First-principles data

Task: estimate the SOGGA result for Ga<sub>3</sub>Sb<sub>3</sub>Te<sub>4</sub>Se<sub>2</sub> (P-1) (remark: without LO-TO splitting).
Answer: highest phonon wavenumber at q = 0 (without LO–TO splitting) 147 cm⁻¹

Q: What does r²SCAN give for CoPd<sub>3</sub> (P4/mmm) (biaxially strained by +2% in the (001) plane, cell otherwise fixed) (remark: without LO-TO splitting)?
A: The highest phonon wavenumber at q = 0 (without LO–TO splitting) is 224 cm⁻¹.

Task: estimate the r²SCAN result for ordered Sc<sub>0.4</sub>In<sub>0.2</sub>Al<sub>0.4</sub>N (R3m) (remark: without LO-TO splitting).
Answer: highest phonon wavenumber at q = 0 (without LO–TO splitting) 728 cm⁻¹

Q: What does GGA-PBEsol give for CuGePTe (R3m) (remark: without LO-TO splitting)?
A: The highest phonon wavenumber at q = 0 (without LO–TO splitting) is 350 cm⁻¹.